We ran PBEsol on Sn3Fe2La9 (space group P-3m1) and found that its E_form is -0.4 eV/atom.
We ran PBEsol on MoNbN2 (space group P-6m2) and found that its E_form is -0.9 eV/atom.
We ran PET-OMAD-S (machine-learned potential) on InAl5Pd3Ru3 (space group Cmm2) and found that its E_form is -0.7 eV/atom.
When MgTa3N (space group Cmcm) is calculated with PBEsol, the E_form is -0.4 eV/atom.
We ran PBEsol+D3(BJ) on C17H15NO4 (space group P1) (remark: doubtful: it includes the strain energy of another functional's geometry) and found that its E_form is -0.1 eV/atom.
When CoPrSi (space group P4/nmm) is calculated with PET-OMat-S (machine-learned potential) (remark: doubtful: it relaxed to a cell whose proportions differ from the given one's by over 8%), the E_form is -0.7 eV/atom.
We ran PBEsol on Zn2CaCs2Te4 (space group C2/m) and found that its E_form is -0.9 eV/atom.
When WNbZr2N4 (space group C2/m) is calculated with SevenNet-l3i5 (machine-learned potential), the E_form is -1.0 eV/atom.